crystal & symmetry & system & theory & result \\
\hline
elpasolite cesium lithium lanthanum chloride & - & gap: HSE06 & the Bethe-Salpeter equation (on r2SCAN's bands) & lowest singlet exciton binding energy from the Bethe–Salpeter equation 1.782 eV; first bright exciton energy above S_1 123 meV; energy of the first non-dark singlet exciton relative to the lowest singlet 123 meV; first bright exciton's total oscillator strength 0.58 per nm³; oscillator strength f of the lowest-energy bright exciton, maximized over light polarization 0.6 per nm³; energy of the lowest singlet exciton relative to the lowest triplet 7.5 meV \\
GeCl4 & P-43m & - & the Bethe-Salpeter equation (on r2SCAN's bands) & lowest singlet exciton binding energy from the Bethe–Salpeter equation 2.068 eV; first bright exciton energy above S_1 511 meV; first bright exciton's total oscillator strength 1.23 per nm³; energy of the lowest singlet exciton relative to the lowest triplet 424.0 meV \\
KNaSbF₇ & P3 & - & the Bethe-Salpeter equation (on r2SCAN's bands) & lowest singlet exciton binding energy from the Bethe–Salpeter equation 1.508 eV; first bright exciton energy above S_1 0.000 meV; first bright exciton's total oscillator strength 0.25 per nm³ \\
Cs2NaBiBr6 & Fm-3m & - & the Bethe-Salpeter equation (on r2SCAN's bands) & lowest singlet exciton binding energy from the Bethe–Salpeter equation 0.757 eV; energy of the lowest singlet exciton relative to the lowest triplet 645.7 meV \\
CaBe₂(PO₄)₂ & P2₁/c & gap: G0W0 & the Bethe-Salpeter equation (on r2SCAN's bands) & lowest singlet exciton binding energy from the Bethe–Salpeter equation 0.947 eV; energy of the first non-dark singlet exciton relative to the lowest singlet 156 meV; energy of the lowest singlet exciton relative to the lowest triplet 69.3 meV \\
Cs₂PoBr₆ & Fm3̄m & - & the Bethe-Salpeter equation (on r2SCAN's bands) & lowest singlet exciton binding energy from the Bethe–Salpeter equation 0.751 eV; first bright exciton energy above S_1 27 meV; first bright exciton's total oscillator strength 0.61 per nm³; energy of the lowest singlet exciton relative to the lowest triplet 611.4 meV \\
trisodium niobate & C2/m & gap: G0W0 & the Bethe-Salpeter equation (on r2SCAN's bands) & lowest singlet exciton binding energy from the Bethe–Salpeter equation 1.859 eV; energy of the first non-dark singlet exciton relative to the lowest singlet 194 meV; energy of the lowest singlet exciton relative to the lowest triplet 496.3 meV \\
niobium(IV) oxychloride & C2 & - & the Bethe-Salpeter equation (on r2SCAN's bands) & lowest singlet exciton binding energy from the Bethe–Salpeter equation 0.808 eV; energy of the lowest singlet exciton relative to the lowest triplet 296.4 meV \\
GeWO₄ & P2/c & - & the Bethe-Salpeter equation (on r2SCAN's bands) & lowest singlet exciton binding energy from the Bethe–Salpeter equation 0.379 eV; first bright exciton energy above S_1 0.000 meV; first bright exciton's total oscillator strength 1.11 per nm³; oscillator strength f of the lowest-energy bright exciton, maximized over light polarization 3.3 per nm³; energy of the lowest singlet exciton relative to the lowest triplet 74.8 meV \\
aluminum trihydride & P6₃/mmc & - & the Bethe-Salpeter equation (on r2SCAN's bands) & lowest singlet exciton binding energy from the Bethe–Salpeter equation 0.999 eV; first bright exciton energy above S_1 568 meV; first bright exciton's total oscillator strength 2.68 per nm³; oscillator strength f of the lowest-energy bright exciton, maximized over light polarization 4.0 per nm³; energy of the lowest singlet exciton relative to the lowest triplet 212.2 meV \\
Hg2SnCl6 & C2/m & - & the Bethe-Salpeter equation (on r2SCAN's bands) & lowest singlet exciton binding energy from the Bethe–Salpeter equation 0.954 eV; first bright exciton energy above S_1 283 meV; first bright exciton's total oscillator strength 0.18 per nm³; oscillator strength f of the lowest-energy bright exciton, maximized over light polarization 0.5 per nm³; energy of the lowest singlet exciton relative to the lowest triplet 245.6 meV \\
mercury(I) molybdate & I222 & - & the Bethe-Salpeter equation (on r2SCAN's bands) & lowest singlet exciton binding energy from the Bethe–Salpeter equation 0.347 eV; energy of the lowest singlet exciton relative to the lowest triplet 255.0 meV \\
rhombohedral sodium metaniobate & R3c & - & the Bethe-Salpeter equation (on r2SCAN's bands) & lowest singlet exciton binding energy from the Bethe–Salpeter equation 0.661 eV; energy of the lowest singlet exciton relative to the lowest triplet 154.8 meV \\
ordered Ga₀.₅Al₀.₅ICl & Fmm2 & - & the Bethe-Salpeter equation (on r2SCAN's bands) & lowest singlet exciton binding energy from the Bethe–Salpeter equation 0.891 eV; first bright exciton energy above S_1 0.000 meV; first bright exciton's total oscillator strength 5.19 per nm³; oscillator strength f of the lowest-energy bright exciton, maximized over light polarization 15.6 per nm³; energy of the lowest singlet exciton relative to the lowest triplet 641.8 meV \\
Rb₃GeS₃ & C2/m & - & the Bethe-Salpeter equation (on r2SCAN's bands) & lowest singlet exciton binding energy from the Bethe–Salpeter equation 0.791 eV; first bright exciton energy above S_1 0.000 meV; energy of the first non-dark singlet exciton relative to the lowest singlet 0.000 meV; first bright exciton's total oscillator strength 0.55 per nm³; oscillator strength f of the lowest-energy bright exciton, maximized over light polarization 1.7 per nm³; energy of the lowest singlet exciton relative to the lowest triplet 357.1 meV \\
SnPoF₆ & Fm3̄m & - & the Bethe-Salpeter equation (on r2SCAN's bands) & lowest singlet exciton binding energy from the Bethe–Salpeter equation 0.367 eV; first bright exciton energy above S_1 0.000 meV \\
Li12(PO2S2)(PO4)3 & Cm & gap: G0W0 & the Bethe-Salpeter equation (on r2SCAN's bands) & lowest singlet exciton binding energy from the Bethe–Salpeter equation 2.177 eV; energy of the lowest singlet exciton relative to the lowest triplet 585.0 meV \\
KYO₂ & P6₃/mmc & gap: G0W0 & the Bethe-Salpeter equation (on r2SCAN's bands) & lowest singlet exciton binding energy from the Bethe–Salpeter equation 0.843 eV; first bright exciton energy above S_1 67 meV; energy of the first non-dark singlet exciton relative to the lowest singlet 67 meV; first bright exciton's total oscillator strength 5.33 per nm³; oscillator strength f of the lowest-energy bright exciton, maximized over light polarization 8.0 per nm³; energy of the lowest singlet exciton relative to the lowest triplet 167.0 meV \\
RbGaF₄ & P4/mbm & - & the Bethe-Salpeter equation (on r2SCAN's bands) & lowest singlet exciton binding energy from the Bethe–Salpeter equation 1.718 eV; first bright exciton energy above S_1 392 meV; first bright exciton's total oscillator strength 2.57 per nm³; oscillator strength f of the lowest-energy bright exciton, maximized over light polarization 3.9 per nm³; energy of the lowest singlet exciton relative to the lowest triplet 250.7 meV \\
HB₄O₅F₃ & P1 & gap: G0W0 & the Bethe-Salpeter equation (on r2SCAN's bands) & lowest singlet exciton binding energy from the Bethe–Salpeter equation 1.988 eV; first bright exciton energy above S_1 0.000 meV; energy of the first non-dark singlet exciton relative to the lowest singlet 0.000 meV; first bright exciton's total oscillator strength 0.46 per nm³; oscillator strength f of the lowest-energy bright exciton, maximized over light polarization 1.4 per nm³; energy of the lowest singlet exciton relative to the lowest triplet 417.5 meV \\
GeOF2 & C2/c & - & the Bethe-Salpeter equation (on r2SCAN's bands) & lowest singlet exciton binding energy from the Bethe–Salpeter equation 0.803 eV; first bright exciton energy above S_1 0.000 meV; first bright exciton's total oscillator strength 0.58 per nm³; energy of the lowest singlet exciton relative to the lowest triplet 237.0 meV \\
monoclinic zinc tungsten oxide & - & - & the Bethe-Salpeter equation (on r2SCAN's bands) & lowest singlet exciton binding energy from the Bethe–Salpeter equation 0.498 eV; first bright exciton energy above S_1 0.000 meV; first bright exciton's total oscillator strength 0.51 per nm³; oscillator strength f of the lowest-energy bright exciton, maximized over light polarization 1.5 per nm³; energy of the lowest singlet exciton relative to the lowest triplet 177.7 meV \\
TlSnBrF2 & Amm2 & - & the Bethe-Salpeter equation (on r2SCAN's bands) & lowest singlet exciton binding energy from the Bethe–Salpeter equation 0.265 eV; first bright exciton energy above S_1 0.000 meV \\
antifluorite Rb2Se & Fm-3m & - & the Bethe-Salpeter equation (on r2SCAN's bands) & lowest singlet exciton binding energy from the Bethe–Salpeter equation 0.574 eV; first bright exciton energy above S_1 0.000 meV; first bright exciton's total oscillator strength 2.30 per nm³; oscillator strength f of the lowest-energy bright exciton, maximized over light polarization 2.3 per nm³ \\